Computed values

additional lithium atom in the amorphous Nb$_2$O$_5$ matrix, Fermi level at the middle of the band gap by DFT-r2SCAN (remark: not checked against measurements; a learned potential made the glass) -> most stable charge state 1 e
an extra Zn atom in amorphous SiO2 of low density, Fermi level at mid-gap by r2SCAN+rVV10 on r2SCAN geometries (remark: not checked against measurements; the glass is a bond-switching model; no lower charge was tried) -> most stable charge state 0.00 e